First-principles data

crystal, symmetry, system, method, remark, result
amorphous In-Ga oxide (In:Ga = 3:1), -, "O atom (bonded to 3 In; 3.42 Å from the defect) at an O vacancy (charge 0; the missing O was bonded to 1 In and 2 Ga; nearest metals Ga at 1.6 Å, Ga at 1.9 Å, In at 2.0 Å, Ga at 3.2 Å and In at 3.2 Å)", HSE06 on r2SCAN geometries, such values missed their lab check; a learned potential made the glass, oxygen-17 quadrupolar coupling C_Q 5.66 MHz
one Ta atom on free-standing monolayer h-BN with a single B vacancy, -, "where it lands, in a periodic sheet of 71 atoms", HSE06+rVV10 on r2SCAN+rVV10 geometries, -, "HOMO level, with the atom-side vacuum level as zero -3.85 eV; E_LUMO vs. vacuum level on the side with the atom -2.17 eV"
Hf1 Ni4 P2, P42/mnm, r2SCAN structure, HSE06, -, Fermi velocity averaged over the Fermi surface 4.19 ×10⁵ m/s
wurtzite GaN, P63mc, "B on Ga's site next to a vacancy of Ga, net spin 2 μB at charge +1 and 3 μB at charge 0", r2SCAN, the same atoms are lower as another defect; may be a broken-symmetry spin state; the spin is unsure; such values missed their lab check, emission bandwidth at 0 K for electron capture by a center of charge +1 0.32 eV
"Al(NMe2)3 adsorbed on Ru(0001), with a quarter layer of O in hcp hollows (2×2)", -, "coverage 0.99 per nm², intact", vdW-DF2, -, closest bonding distance of adsorbate Al to surface O 1.86 Å
"scandium-doped Hf0.5Zr0.5O2 in the polar Pca2_1 phase, Sc on 6.25% of cation sites with compensating V_O on 1.56% of O sites", -, "(001) film at +3% biaxial strain, one quasi-random Hf15Zr15Sc2O63 cell, lowest unconstrained path found for polarization reversal in 32 formula units", r2SCAN+rVV10, -, average volume per cation in the transition-state structure 35.10 Å^3; theoretical bandgap energy (at the transition state) 3.95 eV
bixbyite In2O3, Ia-3, "Li dopant on an In site (LiIn), charge -1, spin 1/2, on the In site with 6 O at a mean 2.19 Å, about C1 symmetry", PBEsol on HSE06 geometries, this charge is never the stable one, combined contribution of all indium atoms to the net spin magnetisation -0.02 electrons; combined contribution of all lithium atoms to the net spin magnetisation 0.00 electrons; combined contribution of all oxygen atoms to the net spin magnetisation 1.02 electrons
4H-SiC, -, "Al dopant on a Si site (AlSi), 4H polytype, charge -1, on the Si site with 4 C at 1.89 to 1.90 Å, atom: C with 3 Si at 1.85 Å and 1 Al at 1.97 Å, 2.0 Å from the defect", HSE06 ΔSCF on r2SCAN geometries, such values missed their lab check, ΔE_B(C 1s) relative to the same site in the perfect lattice -1.08 eV; ΔE_B(C 1s) relative to the perfect-crystal C site average -1.05 eV
amorphous HfO2 with 6.7 OH per nm², -, "tetrakis(dimethylamido)hafnium adsorbed on a full inhibitor layer of trimethoxy(phenyl)silane (bound by SiPh(OMe)3 + H* → SiC8H11O2* + CH4O; 2.5 per nm²), 1.19 nm² cell", ωB97M-V//r2SCAN+rVV10, not checked against measurements; one patch of a glass that a learned potential made, "adsorption energy of the intact molecule, negative when bound -0.98 eV"
β-Si3N4, -, "H at an interstitial site (H_i), charge 0, spin 1/2, about C3h symmetry, nucleus: Si with 4 N at 1.73 to 1.74 Å, 3.96 Å from the atom with the most spin, mean of 6 alike", PBEsol on HSE06 geometries, this charge is never the stable one; the isotropic part lacks core polarization, ²⁹Si a_iso 0.39 MHz; ²⁹Si anisotropic hyperfine parameter b (with A∥ = a + 2b) -0.21 MHz
fluorinated α-Al2O3 (0001) surface with an F coverage of 10.2 nm⁻², -, "reaction Al* + 3 F* + 2 pyridine(g) → Al vacancy + AlF3(py)2(g) (py = pyridine) at a top Al atom (originally bonded to 3 F and 3 O), in a rebuilt form of the surface, 1.37 nm² cell", HSE06-D3(BJ)//r2SCAN+rVV10, "not checked against measurements; the starting site has a lower form; the surface has many rebuilt forms, and lower ones may exist", "overall reaction energy, normalized per atom removed 1.80 eV"
InGaZnO4 in a low-density amorphous state at 4.75 g/cm³, -, "O atom (bonded to 1 In, 1 Ga and 2 Zn; 3.89 Å from the defect) at interstitial H (charge -1; as a hydroxyl; nearest metals Ga at 2.4 Å, Zn at 2.5 Å, In at 2.5 Å, Zn at 3.0 Å and In at 3.0 Å)", HSE06 on r2SCAN geometries, "such values missed their lab check; a learned potential made the glass; it may ionize in a larger cell; metals trap two of the electrons, and in HSE06 such forms are almost never as stable as charge +1", oxygen-17 quadrupolar coupling C_Q -2.81 MHz